Relaxed structures from a DFT study of Pd on Ge's site at the 90° Shockley partial in Ge (Fd-3m)

They can include metastable forms and reference structures, such as a clean host or a free molecule. Learned potentials proposed many of the starting structures, and made any amorphous part.

The defect in the dipole's cell (Ge575Pd), relaxed in r2SCAN:
576
Lattice="19.6782 -19.7375 0.0104 21.9969 19.7375 -0.0297 0 0 16.0607" pbc="T T T"
Ge 20.506 -16.855 0.011
Ge 22.788 -16.019 0.011
Ge 22.696 -13.56 0.008
Ge 18.061 -12.732 0.008
Ge 24.975 -12.695 0.007
Ge 11.013 -10.291 0.006
Ge 18.025 -10.263 0.007
Ge 24.946 -10.252 0.005
Ge 20.348 -9.446 0.007
Ge 20.378 -6.982 0.01
Ge 27.263 -6.995 -0.002
Ge 15.733 -6.155 0.001
Ge 22.704 -6.16 0.009
Ge 29.571 -6.204 0.02
Ge 8.613 -6.147 0.004
Ge 29.601 -3.758 0.028
Ge 36.286 -3.761 -0.005
Ge 15.835 -3.684 0.003
Ge 22.812 -3.697 0.013
Ge 3.826 -2.88 0.018
Ge 18.208 -2.874 0.005
Ge 25.148 -2.875 0.008
Ge 18.526 -0.421 0.012
Ge 1.126 0.415 0.03
Ge 20.863 0.42 -0.005
Ge 35.538 2.848 -0.017
Ge 7.674 2.918 -0.005
Ge 21.162 2.873 0.005
Ge 14.361 3.024 0.018
Ge 30.671 3.563 0.036
Ge 23.513 3.697 0.006
Ge 37.841 3.716 -0.022
Ge 16.663 3.772 0.006
Ge 30.671 6.076 -0.001
Ge 16.723 6.21 0.009
Ge 23.617 6.16 0.001
Ge 19.029 7.013 0.002
Ge 25.962 6.962 0.004
Ge 25.987 9.434 -0.003
Ge 12.157 9.466 -0.008
Ge 19.046 9.462 0.004
Ge 14.453 10.273 0.028
Ge 21.351 10.285 -0.006
Ge 28.32 10.251 0.004
Ge 21.312 12.743 -0.009
Ge 28.292 12.732 -0.008
Ge 16.704 13.534 -0.006
Ge 23.618 13.564 -0.012
Ge 23.518 16.025 -0.014
Ge 18.871 16.841 -0.011
Ge 31.876 -2.909 0.137
Ge 3.492 -0.414 0.081
Ge 7.95 0.448 0.07
Ge 14.418 12.713 0.065
Ge 13.927 0.645 0.275
Ge 32.303 -0.47 0.518
Ge 11.606 0.652 1.304
Ge 34.644 -0.569 1.737
Ge 11.044 3.005 1.843
Ge 12.198 -6.084 1.941
Ge 12.233 -3.576 1.875
Ge 24.35 0.398 1.946
Ge 8.718 7.069 1.941
Ge 17.044 -16.849 2.013
Ge 19.341 -16.015 2.019
Ge 19.235 -13.556 2.015
Ge 26.125 -13.526 2
Ge 14.52 -12.782 2.01
Ge 21.539 -12.733 2.014
Ge 14.509 -10.286 2.004
Ge 21.503 -10.274 2.012
Ge 28.376 -10.244 1.987
Ge 16.847 -9.457 2.017
Ge 30.689 -9.488 2.009
Ge 9.841 -9.443 2.018
Ge 23.807 -9.442 2.015
Ge 30.674 -7.064 2.019
Ge 16.877 -6.977 2.021
Ge 23.833 -6.989 2.016
Ge 9.844 -6.93 2.007
Ge 19.222 -6.166 2.019
Ge 26.146 -6.176 2.012
Ge 5.032 -3.692 2.031
Ge 19.328 -3.698 2.023
Ge 26.233 -3.721 2.019
Ge 35.156 -2.962 2.012
Ge 21.677 -2.873 2.015
Ge 7.354 -2.829 2.04
Ge 14.677 -2.814 1.988
Ge 21.973 -0.418 1.995
Ge 17.494 0.427 2.04
Ge 39.355 0.422 1.983
Ge 31.831 2.613 2.012
Ge 4.266 2.886 2.013
Ge 17.723 2.886 2.017
Ge 24.677 2.852 1.997
Ge 27.083 3.615 1.994
Ge 34.202 3.563 1.967
Ge 20.046 3.708 2.013
Ge 6.511 3.768 1.98
Ge 13.274 3.9 1.999
Ge 27.142 6.103 1.995
Ge 34.179 6.079 1.979
Ge 20.149 6.167 2.008
Ge 13.301 6.308 2.013
Ge 29.506 6.897 2.025
Ge 15.608 7.044 2.016
Ge 22.471 6.993 2.005
Ge 29.514 9.41 2.006
Ge 15.608 9.475 2.027
Ge 22.501 9.456 2.003
Ge 17.9 10.291 2.009
Ge 24.824 10.275 2
Ge 17.856 12.739 2.007
Ge 24.795 12.743 1.998
Ge 20.146 13.561 1.999
Ge 27.116 13.575 1.999
Ge 20.039 16.013 1.99
Ge 22.322 16.848 1.989
Ge 22.006 19.311 1.998
Ge 32.944 -6.222 2.095
Ge 28.556 -2.949 2.061
Ge 29.032 -0.515 2.054
Ge 15.18 -0.381 2.086
Ge 4.669 0.433 2.086
Ge 32.885 -3.778 2.173
Ge 7.083 -0.357 2.195
Pd 31.307 0.252 2.531
Ge 11.743 -0.354 3.607
Ge 35.731 0.363 3.82
Ge 11.129 -2.765 3.909
Ge 38.152 -0.43 3.929
Ge 27.714 0.325 3.946
Ge 9.889 3.855 3.864
Ge 9.874 6.28 3.925
Ge 20.513 -16.851 4.027
Ge 22.793 -16.012 4.03
Ge 15.73 -13.579 4.015
Ge 22.691 -13.56 4.023
Ge 18.051 -12.75 4.021
Ge 24.979 -12.73 4.019
Ge 11.008 -10.309 4.02
Ge 18.022 -10.282 4.02
Ge 24.938 -10.286 4.019
Ge 20.343 -9.461 4.02
Ge 27.231 -9.467 4.004
Ge 13.336 -9.432 4.004
Ge 20.374 -6.998 4.021
Ge 27.232 -7.038 4.021
Ge 13.351 -6.924 3.984
Ge 29.544 -6.307 4.033
Ge 22.694 -6.17 4.021
Ge 8.682 -6.061 4.026
Ge 15.713 -6.13 4.026
Ge 22.797 -3.712 4.018
Ge 36.302 -3.742 4.028
Ge 15.788 -3.646 4.035
Ge 8.669 -3.536 4.02
Ge 3.796 -2.89 4.027
Ge 18.182 -2.861 4.032
Ge 25.117 -2.89 4.018
Ge 3.471 -0.424 4.033
Ge 25.372 -0.437 3.98
Ge 1.143 0.422 4.007
Ge 20.876 0.417 4.036
Ge 28.201 2.762 4.033
Ge 35.487 2.84 3.96
Ge 14.298 2.913 3.983
Ge 21.172 2.873 4.016
Ge 7.623 3.016 4.014
Ge 16.61 3.717 4.019
Ge 23.525 3.693 4.001
Ge 37.812 3.688 3.983
Ge 30.669 6.004 4.037
Ge 16.701 6.173 4.021
Ge 23.628 6.162 4.005
Ge 33 6.911 3.997
Ge 19.011 6.99 4.013
Ge 25.977 6.967 3.995
Ge 12.162 7.075 4.017
Ge 19.035 9.444 4.011
Ge 26.005 9.449 3.999
Ge 12.152 9.496 4.025
Ge 14.458 10.268 4.035
Ge 21.34 10.273 4.01
Ge 28.345 10.281 4.004
Ge 21.302 12.731 4.006
Ge 28.339 12.783 3.999
Ge 16.704 13.546 4.018
Ge 23.606 13.552 4.002
Ge 23.497 16.011 3.995
Ge 18.881 16.856 3.992
Ge 29.567 -3.902 4.058
Ge 18.502 -0.405 4.089
Ge 14.037 0.449 4.065
Ge 30.668 3.437 4.063
Ge 14.43 12.699 4.063
Ge 31.762 -2.924 4.224
Ge 8.052 0.627 4.298
Ge 31.075 -0.563 4.811
Ge 10.362 0.641 5.342
Ge 28.834 -0.674 5.857
Ge 34.86 -0.447 5.946
Ge 39.338 0.409 5.936
Ge 10.926 2.983 5.872
Ge 17.017 -16.864 6.025
Ge 19.32 -16.031 6.033
Ge 19.223 -13.571 6.032
Ge 26.124 -13.512 6.041
Ge 14.55 -12.745 6.022
Ge 21.527 -12.747 6.033
Ge 14.526 -10.265 6.011
Ge 21.487 -10.291 6.032
Ge 28.385 -10.259 6.007
Ge 9.838 -9.453 6.029
Ge 23.789 -9.467 6.026
Ge 30.685 -9.465 6.044
Ge 16.859 -9.448 6.024
Ge 16.889 -6.977 6.022
Ge 23.803 -7.022 6.031
Ge 9.843 -6.943 6.029
Ge 19.23 -6.166 6.027
Ge 26.105 -6.221 6.028
Ge 12.19 -6.094 6.007
Ge 26.152 -3.791 6.035
Ge 5.014 -3.714 6.023
Ge 19.34 -3.703 6.027
Ge 12.219 -3.588 5.984
Ge 28.444 -3.053 6.034
Ge 21.687 -2.874 6.027
Ge 35.159 -2.915 6.032
Ge 7.316 -2.826 6.016
Ge 21.99 -0.421 6.034
Ge 24.327 0.415 6.008
Ge 4.272 2.898 6.026
Ge 17.709 2.88 6.03
Ge 24.648 2.867 6.018
Ge 13.236 3.746 5.999
Ge 20.043 3.7 6.02
Ge 27.027 3.664 6.005
Ge 34.308 3.654 6.011
Ge 6.522 3.79 6.042
Ge 27.121 6.136 6.011
Ge 34.228 6.133 6.003
Ge 13.27 6.193 6.008
Ge 20.146 6.163 6.02
Ge 29.482 6.92 6.016
Ge 8.733 7.046 5.96
Ge 15.574 7.001 6.026
Ge 22.473 6.982 6.014
Ge 15.59 9.445 6.039
Ge 22.5 9.445 6.014
Ge 29.506 9.423 6.01
Ge 17.892 10.259 6.017
Ge 24.824 10.26 6.009
Ge 17.859 12.705 6.01
Ge 24.788 12.728 6.005
Ge 20.143 13.56 6.01
Ge 27.107 13.555 6.004
Ge 20.045 16.018 6.002
Ge 22.33 16.851 6.002
Ge 22.029 19.319 5.977
Ge 30.681 -7.044 6.057
Ge 32.974 -6.256 6.09
Ge 32.94 -3.833 6.14
Ge 14.632 -2.814 6.068
Ge 6.804 -0.386 6.125
Ge 4.501 0.429 6.064
Ge 17.323 0.433 6.098
Ge 31.99 2.768 6.122
Ge 14.897 -0.344 6.204
Ge 32.583 0.359 6.472
Ge 10.23 -0.389 7.62
Ge 10.851 -2.803 7.916
Ge 27.879 0.34 7.903
Ge 36.023 0.373 7.919
Ge 9.892 3.84 7.913
Ge 20.506 -16.857 8.04
Ge 22.787 -16.02 8.041
Ge 15.735 -13.567 8.036
Ge 22.696 -13.562 8.039
Ge 18.053 -12.738 8.041
Ge 24.975 -12.696 8.039
Ge 11.008 -10.302 8.039
Ge 18.02 -10.27 8.038
Ge 24.946 -10.254 8.037
Ge 13.343 -9.456 8.02
Ge 20.341 -9.451 8.039
Ge 27.247 -9.436 8.014
Ge 13.376 -6.966 7.999
Ge 20.37 -6.988 8.041
Ge 27.266 -6.997 8.032
Ge 15.73 -6.158 8.032
Ge 22.692 -6.165 8.04
Ge 8.611 -6.147 8.034
Ge 36.318 -3.789 8.011
Ge 8.527 -3.669 8.025
Ge 15.833 -3.686 8.034
Ge 22.793 -3.703 8.044
Ge 3.825 -2.882 8.045
Ge 18.205 -2.876 8.035
Ge 25.12 -2.882 8.038
Ge 18.527 -0.422 8.042
Ge 25.479 -0.433 7.983
Ge 38.331 -0.434 7.981
Ge 20.863 0.419 8.023
Ge 28.2 2.804 7.991
Ge 35.524 2.816 8.019
Ge 7.675 2.916 8.025
Ge 21.159 2.872 8.033
Ge 14.363 3.023 8.048
Ge 30.619 3.573 8.045
Ge 23.51 3.698 8.027
Ge 37.826 3.704 8.018
Ge 16.665 3.773 8.035
Ge 30.648 6.076 8.029
Ge 16.723 6.213 8.037
Ge 23.615 6.159 8.026
Ge 9.867 6.262 7.968
Ge 32.997 6.928 8.008
Ge 12.166 7.036 8.012
Ge 19.03 7.013 8.029
Ge 25.96 6.963 8.023
Ge 25.985 9.434 8.021
Ge 12.16 9.457 8.022
Ge 19.046 9.462 8.03
Ge 28.32 10.244 8.023
Ge 21.352 10.283 8.022
Ge 21.311 12.74 8.018
Ge 28.291 12.728 8.015
Ge 16.717 13.513 8.016
Ge 23.618 13.561 8.015
Ge 23.517 16.022 8.012
Ge 18.891 16.837 8.013
Ge 29.574 -6.198 8.058
Ge 29.604 -3.754 8.067
Ge 3.494 -0.417 8.106
Ge 1.13 0.413 8.054
Ge 7.949 0.447 8.101
Ge 14.458 10.258 8.053
Ge 14.431 12.691 8.085
Ge 31.913 -2.979 8.184
Ge 13.931 0.645 8.306
Ge 32.492 -0.644 8.738
Ge 11.608 0.649 9.335
Ge 34.797 -0.63 9.77
Ge 12.235 -3.575 9.905
Ge 11.046 3.002 9.873
Ge 17.051 -16.852 10.042
Ge 19.344 -16.015 10.049
Ge 19.237 -13.557 10.044
Ge 26.125 -13.53 10.03
Ge 14.505 -12.796 10.041
Ge 21.539 -12.732 10.044
Ge 14.502 -10.298 10.036
Ge 21.503 -10.274 10.042
Ge 28.377 -10.252 10.017
Ge 16.839 -9.463 10.047
Ge 30.69 -9.498 10.037
Ge 9.838 -9.438 10.047
Ge 23.805 -9.44 10.045
Ge 30.682 -7.08 10.046
Ge 23.831 -6.988 10.045
Ge 9.844 -6.928 10.037
Ge 26.14 -6.171 10.039
Ge 12.197 -6.081 9.971
Ge 26.228 -3.718 10.043
Ge 35.218 -3.022 10.041
Ge 21.668 -2.874 10.048
Ge 14.679 -2.812 10.019
Ge 28.785 -0.457 10.009
Ge 21.958 -0.418 10.036
Ge 24.323 0.408 9.992
Ge 39.376 0.421 10.004
Ge 4.265 2.883 10.043
Ge 17.725 2.888 10.049
Ge 24.658 2.86 10.03
Ge 34.173 3.526 10.014
Ge 27.053 3.642 10.024
Ge 20.049 3.709 10.044
Ge 6.51 3.765 10.009
Ge 13.275 3.899 10.03
Ge 34.16 6.049 10.012
Ge 27.129 6.124 10.027
Ge 20.149 6.168 10.039
Ge 13.302 6.304 10.044
Ge 15.61 7.042 10.048
Ge 22.473 6.992 10.036
Ge 8.717 7.064 9.97
Ge 29.507 9.424 10.034
Ge 22.5 9.455 10.034
Ge 17.904 10.285 10.04
Ge 24.824 10.272 10.03
Ge 17.863 12.729 10.038
Ge 24.793 12.741 10.028
Ge 20.151 13.557 10.03
Ge 27.115 13.571 10.026
Ge 20.048 16.007 10.02
Ge 22.328 16.845 10.019
Ge 22.02 19.308 10.024
Ge 16.873 -6.982 10.052
Ge 32.968 -6.283 10.131
Ge 19.217 -6.168 10.05
Ge 5.03 -3.695 10.06
Ge 19.322 -3.7 10.056
Ge 28.54 -2.919 10.08
Ge 7.352 -2.83 10.071
Ge 15.185 -0.38 10.119
Ge 4.664 0.43 10.117
Ge 17.501 0.429 10.074
Ge 31.707 2.761 10.12
Ge 29.49 6.922 10.051
Ge 15.611 9.471 10.059
Ge 32.952 -3.862 10.183
Ge 7.08 -0.359 10.225
Ge 31.076 0.357 10.424
Ge 11.744 -0.355 11.639
Ge 35.798 0.363 11.844
Ge 11.129 -2.764 11.939
Ge 9.888 3.852 11.894
Ge 15.733 -13.579 12.042
Ge 18.052 -12.747 12.048
Ge 24.979 -12.73 12.047
Ge 11.008 -10.301 12.048
Ge 18.024 -10.28 12.049
Ge 24.939 -10.286 12.047
Ge 20.344 -9.458 12.049
Ge 27.23 -9.468 12.031
Ge 13.336 -9.426 12.033
Ge 27.231 -7.04 12.044
Ge 13.352 -6.921 12.013
Ge 29.54 -6.31 12.047
Ge 22.799 -3.707 12.049
Ge 25.12 -2.883 12.046
Ge 25.358 -0.426 12.031
Ge 38.194 -0.432 11.957
Ge 1.139 0.421 12.042
Ge 27.676 0.375 12.003
Ge 35.498 2.831 11.993
Ge 14.298 2.912 12.015
Ge 7.623 3.014 12.044
Ge 23.524 3.696 12.044
Ge 37.817 3.69 12.008
Ge 23.627 6.164 12.041
Ge 9.875 6.277 11.955
Ge 33.001 6.927 12.028
Ge 19.012 6.991 12.047
Ge 25.974 6.971 12.037
Ge 12.162 7.071 12.048
Ge 19.035 9.444 12.046
Ge 26.004 9.453 12.035
Ge 21.341 10.272 12.044
Ge 28.342 10.289 12.037
Ge 21.302 12.73 12.04
Ge 28.337 12.787 12.031
Ge 23.606 13.551 12.035
Ge 23.497 16.009 12.03
Ge 18.897 16.85 12.027
Ge 20.516 -16.852 12.056
Ge 22.794 -16.012 12.059
Ge 22.692 -13.561 12.052
Ge 20.376 -6.995 12.05
Ge 22.695 -6.164 12.051
Ge 8.681 -6.058 12.056
Ge 15.714 -6.127 12.057
Ge 29.563 -3.905 12.062
Ge 36.33 -3.77 12.074
Ge 15.789 -3.644 12.067
Ge 8.668 -3.535 12.051
Ge 3.796 -2.892 12.06
Ge 18.183 -2.858 12.065
Ge 3.469 -0.427 12.067
Ge 18.507 -0.404 12.127
Ge 14.038 0.45 12.096
Ge 20.883 0.42 12.082
Ge 28.17 2.811 12.067
Ge 21.172 2.875 12.052
Ge 30.61 3.59 12.146
Ge 16.61 3.718 12.052
Ge 30.645 6.088 12.09
Ge 16.701 6.173 12.054
Ge 12.154 9.49 12.055
Ge 14.464 10.254 12.077
Ge 14.444 12.679 12.11
Ge 16.717 13.527 12.057
Ge 31.794 -3.012 12.197
Ge 8.049 0.625 12.329
Ge 31.225 -0.659 12.697
Ge 10.36 0.641 13.372
Ge 28.94 -0.648 13.811
Ge 10.925 2.982 13.903
Ge 14.56 -12.734 14.048
Ge 14.531 -10.256 14.038
Ge 28.385 -10.257 14.034
Ge 12.191 -6.089 14.037
Ge 12.22 -3.586 14.014
Ge 28.481 -3.027 14.044
Ge 35.155 -2.911 14.05
Ge 7.316 -2.825 14.048
Ge 34.92 -0.44 13.954
Ge 39.331 0.41 13.984
Ge 13.234 3.746 14.031
Ge 34.322 3.677 14.032
Ge 13.27 6.194 14.041
Ge 34.239 6.151 14.029
Ge 8.733 7.047 13.989
Ge 22.472 6.984 14.05
Ge 22.5 9.447 14.048
Ge 24.824 10.261 14.045
Ge 24.788 12.73 14.039
Ge 20.142 13.561 14.047
Ge 27.107 13.556 14.038
Ge 20.045 16.02 14.044
Ge 22.33 16.852 14.04
Ge 22.024 19.319 14.018
Ge 17.024 -16.86 14.052
Ge 19.327 -16.028 14.059
Ge 19.227 -13.567 14.06
Ge 26.124 -13.512 14.07
Ge 21.531 -12.742 14.061
Ge 21.493 -10.284 14.06
Ge 23.796 -9.458 14.054
Ge 30.685 -9.463 14.07
Ge 9.839 -9.444 14.059
Ge 16.864 -9.441 14.053
Ge 16.894 -6.972 14.052
Ge 23.815 -7.009 14.058
Ge 30.678 -7.04 14.078
Ge 9.844 -6.939 14.059
Ge 19.236 -6.162 14.057
Ge 26.119 -6.204 14.051
Ge 32.97 -6.248 14.123
Ge 26.179 -3.767 14.056
Ge 5.015 -3.714 14.056
Ge 19.346 -3.7 14.059
Ge 21.695 -2.869 14.061
Ge 14.632 -2.812 14.099
Ge 22.012 -0.418 14.083
Ge 4.499 0.429 14.096
Ge 17.321 0.434 14.131
Ge 24.361 0.416 14.078
Ge 31.996 2.824 14.114
Ge 4.271 2.898 14.056
Ge 17.709 2.88 14.063
Ge 24.654 2.87 14.062
Ge 20.042 3.702 14.055
Ge 27.032 3.666 14.069
Ge 6.522 3.791 14.072
Ge 27.122 6.14 14.056
Ge 20.146 6.164 14.054
Ge 15.575 6.999 14.063
Ge 29.474 6.953 14.075
Ge 15.592 9.442 14.081
Ge 29.501 9.444 14.053
Ge 17.893 10.26 14.057
Ge 17.86 12.706 14.057
Ge 32.93 -3.818 14.179
Ge 6.802 -0.386 14.159
Ge 14.896 -0.343 14.236
Ge 32.645 0.416 14.316
Ge 10.229 -0.388 15.651
Ge 10.852 -2.803 15.947
Ge 9.891 3.843 15.943
Ge 13.349 -9.45 16.048
Ge 27.247 -9.436 16.042
Ge 13.379 -6.961 16.028
Ge 25.586 -0.436 16.031
Ge 38.297 -0.43 16.026
Ge 28.07 0.301 15.98
Ge 35.98 0.393 15.98
Ge 28.258 2.784 16.027
Ge 9.866 6.267 15.998
Ge 33.01 6.941 16.037
Ge 12.165 7.042 16.043
Ge 15.742 -13.555 16.063
Ge 8.529 -3.669 16.056
